ZnMe2 adsorbed on bare NiAl(110), coverage 1.08 per nm², intact by r2SCAN+rVV10 (remark: at best metastable, as a reacted form is lower in r2SCAN+rVV10) => shortest bond from adsorbate Zn to surface Al 2.69 Å, largest change in zinc-carbon bond length on adsorption 0.062 Å